First-principles data

formula	system	theory	remark	quadrupole coupling C_Q of ⁶⁷Zn [MHz]
a-InGaZnO4 obtained at a quenching rate of 270 K ps⁻¹	Zn atom (bonded to 6 O at 2.03 to 2.37 Å), pristine, quenched model 4	HSE06 on r²SCAN geometries	such values missed their lab check; a learned potential made the glass	11.9